PBEsol run on Cu₂ZnGeS₂Se₂ (P1) finished: cell volume per atom = 20 Å^3/atom
SevenNet-l3i5 (machine-learned potential) run on Cr₃Ru (P4/mmm) (remark: doubtful: it relaxed to a cell whose proportions differ from the given one's by over 8%) finished: cell volume per atom = 12 Å^3/atom